## C_i defect near the interface of nitrided SiO₂ on the (112̄0) face of 4H-SiC, 0.9 Å into 4H-SiC from interface 2, bonded to 1 C + 2 Si at charge +2 and to 4 Si at charge -2
HSE06 results
remark: one site in one model; the defect moves or rebonds away from this site; this method missed its lab check
vertical transition level for charge +1 to 0 above the VBM of 4H-SiC: 1.76 eV
E_relax after vertical transition (+1 → 0): 0.61 eV
vertical transition level for charge 0 to +1 above the VBM of 4H-SiC: 0.50 eV
E_relax after vertical transition (0 → +1): 0.64 eV
mass-weighted distortion ΔQ (+1/0): 1.8 amu^½ Å